Simulation summary

DFT-r2SCAN predicts that Ti8C3N4 in #139 has a magnetic moment of 0.00 Bohr magnetons per atom.
DFT-HSE06 predicts that Zn3B2O6 in #58 has a magnetic moment of 0.00 Bohr magnetons per atom.
r²SCAN+rVV10 predicts that Re2La5Si2Sb2O3Br in #129 (remark: the magnetic order is undecided) has a magnetic moment of 0.00 Bohr magnetons per atom.
r²SCAN+rVV10 predicts that indium nitride (In4N3) in #119 has a magnetic moment of 0.00 Bohr magnetons per atom.
r²SCAN+rVV10 gives Al2LiO2N in #26 a magnetic moment of 0.00 Bohr magnetons per atom.
r²SCAN+rVV10 gives Al7Sb2Te8 in #5 a magnetic moment of 0.00 Bohr magnetons per atom.
DFT-HSE06 predicts that B3 AlP has a magnetic moment of 0.00 Bohr magnetons per atom.
DFT-r2SCAN gives PdAu9Ta12N10 in Pm a magnetic moment of 0.00 Bohr magnetons per atom.
rev-vdW-DF2 predicts that CaIrSn2 in Cmcm has a magnetic moment of 0.00 Bohr magnetons per atom.
DFT-r2SCAN predicts that Cu3Au-type Mn3Sb has a magnetic moment of 0.80 Bohr magnetons per atom.
r²SCAN+rVV10 predicts that Pa3CsO2N4 in #14 has a magnetic moment of 0.00 Bohr magnetons per atom.
DFT-PBEsol gives intermetallic CuGa in #187 a magnetic moment of 0.00 Bohr magnetons per atom.
r²SCAN+U predicts that Cr3SbO6 in P2/c has a magnetic moment of 0.00 Bohr magnetons per atom.
DFT-r2SCAN predicts that h-MgO in #194 has a magnetic moment of 0.00 Bohr magnetons per atom.
r²SCAN+rVV10 predicts that intermetallic BaLaPdAu in #59 has a magnetic moment of 0.00 Bohr magnetons per atom.
DFT-r2SCAN predicts that Cd2Si3Se8 in P-4 has a magnetic moment of 0.00 Bohr magnetons per atom.
DFT-r2SCAN gives TiC2O6 in #14 a magnetic moment of 0.00 Bohr magnetons per atom.
DFT-r2SCAN gives Re6C2N in #189 a magnetic moment of 0.00 Bohr magnetons per atom.
r²SCAN+U predicts that VCr3AlLiO8 in #160 (remark: the magnetic order is undecided) has a magnetic moment of 0.00 Bohr magnetons per atom.
DFT-r2SCAN predicts that AlTa4C3 MAX phase has a magnetic moment of 0.00 Bohr magnetons per atom.
DFT-r2SCAN gives Ga2CdGeAs4 in #121 a magnetic moment of 0.00 Bohr magnetons per atom.
DFT-r2SCAN gives platinum tin germanide (PtSnGe) in #14 a magnetic moment of 0.00 Bohr magnetons per atom.
DFT-r2SCAN predicts that Li2Si4O9 in #14 has a magnetic moment of 0.00 Bohr magnetons per atom.
DFT-r2SCAN gives intermetallic Co3NiBe4 in #229 (remark: the magnetic order is undecided) a magnetic moment of 0.00 Bohr magnetons per atom.